DFT results

CC(O)CHC(C)O* → CCCHC(C)O* + O* on η2-CuAl(001) (Al/Cu-terminated, axis convention b < c < a) by rev-vdW-DF2 (remark: the surface itself rearranges) → C-O bond length in the transition state (breaking bond) 1.90 Å, transition-state imaginary-mode wavenumber with immobile slab atoms, sign dropped 373 1/cm, net atomic Bader charges summed over the adsorbate in the transition state -4.80 e, E_ZPE(TS) − E_ZPE(IS) -0.06 eV
reaction CH3OH* → CH3* + OH* on Rh(111) precovered with 1.3 hfac per nm², 1.57 nm² cell, hfac: hexafluoroacetylacetonate by rev-vdW-DF2 (remark: the barrier may be too high, as the path starts above the reactants' lowest state) → C-O bond length in the transition state (breaking bond) 1.96 Å, transition-state imaginary-mode wavenumber with immobile slab atoms, sign dropped 559 1/cm, net atomic Bader charges summed over the adsorbate in the transition state -0.05 e, E_ZPE(TS) − E_ZPE(IS) -0.13 eV
the reaction CH3OH* → CH3* + OH* on Si-terminated Mo5Si3(110) by rev-vdW-DF2 (remark: a structure isn't fully relaxed) → C-O bond length in the transition state (breaking bond) 2.30 Å, transition-state imaginary-mode wavenumber with immobile slab atoms, sign dropped 222 1/cm, net atomic Bader charges summed over the adsorbate in the transition state -0.46 e, E_ZPE(TS) − E_ZPE(IS) -0.17 eV
CCHCHCHCO(a) → CCHCHCHC(a) + O(a) on the Pt(111) facet by rev-vdW-DF2 → C-O bond length in the transition state (breaking bond) 1.90 Å, transition-state imaginary-mode wavenumber with immobile slab atoms, sign dropped 473 1/cm, net atomic Bader charges summed over the adsorbate in the transition state -0.73 e, E_ZPE(TS) − E_ZPE(IS) -0.06 eV
the reaction HCOOH* → HCO* + OH* on Ru(10-15) precovered with 2.4 Me-amd per nm², 1.69 nm² cell, Me-amd: N,N'-dimethylacetamidinate by rev-vdW-DF2 → C-O bond length in the transition state (breaking bond) 2.04 Å, transition-state imaginary-mode wavenumber with immobile slab atoms, sign dropped 206 1/cm, net atomic Bader charges summed over the adsorbate in the transition state -0.86 e, E_ZPE(TS) − E_ZPE(IS) -0.06 eV